Computed values

second transition state in the aqueous cleavage of the Si-N bond of Si(NHSiH3)F2-NHSiH3 (a cluster model of silicon nitride) by two HF, 3 further explicit waters, etchant at 1 mol/L, its parts already together, associative path; at this point: H transfer
functional: B3LYP-D4/C-PCM
Si(central)–N(leaving) bond length: 1.793 angstrom
magnitude of the unstable-mode frequency: 748 1/cm